{"formula": "YScAl2O6", "sg": "P-3m1", "xc": "mBJ", "hole mass (harmonic mean over directions) [m_e]": 1.391}
{"formula": "Th₂N₂Te", "sg": "I4/mmm", "xc": "GGA-PBEsol", "hole mass (harmonic mean over directions) [m_e]": 0.336}
{"formula": "CdZnSe₂", "sg": "P3m1", "xc": "GGA-PBE", "hole mass (harmonic mean over directions) [m_e]": 0.211}
{"formula": "Li₂NbAsO₆", "sg": "R3", "xc": "WC", "remark": "doubtful", "hole mass (harmonic mean over directions) [m_e]": 2.880}
{"formula": "Ag₄FCl₃", "sg": "P4/mmm", "case": "-1% (110) biaxial strain", "xc": "PBE+D3(BJ)", "hole mass (harmonic mean over directions) [m_e]": 0.673}
{"formula": "Ge₂Si₃", "sg": "Cm", "case": "pressure: 3 GPa", "xc": "GGA-PBE", "hole mass (harmonic mean over directions) [m_e]": 0.169}
{"formula": "Hf2Zr2TiO10", "sg": "R-3m", "xc": "r²SCAN+rVV10", "hole mass (harmonic mean over directions) [m_e]": 0.881}
{"formula": "Zn₄GeSiO₈", "sg": "I4̄", "case": "ε_[100] = +4.5%, uniaxial", "xc": "GGA-PBEsol", "remark": "doubtful", "hole mass (harmonic mean over directions) [m_e]": 3.247}
{"formula": "Ga3AlP3As", "sg": "Cm", "case": "+3% uniaxial strain along [010], other dimensions held", "xc": "r²SCAN+rVV10", "hole mass (harmonic mean over directions) [m_e]": 0.230}
{"formula": "Mg₂SnSiN₄", "sg": "I4̄", "case": "+3% (100) biaxial strain", "xc": "mBJ", "remark": "doubtful", "hole mass (harmonic mean over directions) [m_e]": 1.317}
{"formula": "Ga₃InAlN₅", "sg": "Cm", "xc": "r²SCAN", "remark": "doubtful", "hole mass (harmonic mean over directions) [m_e]": 0.658}
{"formula": "Ga5AlP3As3", "sg": "Pmm2", "case": "+2% uniaxial strain along [001], other dimensions held", "xc": "GGA-PBEsol", "hole mass (harmonic mean over directions) [m_e]": 0.158, "energy relative to the unstrained cell [meV/atom]": 2.940, "uniaxial stress, positive in tension [GPa]": 2.360}